DFT results

Pt₃Ni₃Ge₄ in Amm2, neutral nickel vacancy (V_Ni) (9-fold site), pure-element reservoirs, 30-atom supercell
functional: HSE06
remark: doubtful: it includes the strain energy of another functional's geometry
formation energy: 1.0 eV

BaY2O4 in Cmcm, neutral H interstitial, 28-atom cell, from the pure elements
functional: HSE06
remark: doubtful: it includes the strain energy of another functional's geometry
formation energy: 2.6 eV

Sr₂PdAg₃Sb₄ in P4̄m2, neutral silver antisite on the antimony site (Ag_Sb) (site 3 of 3), pure-element reservoirs, 40-atom supercell
functional: r²SCAN
formation energy: 1.3 eV

SrAu₃Ag₂ in P6/mmm, neutral strontium vacancy (V_Sr), pure-element reservoirs, 36-atom supercell
functional: GGA-PBEsol
remark: doubtful
formation energy: 2.7 eV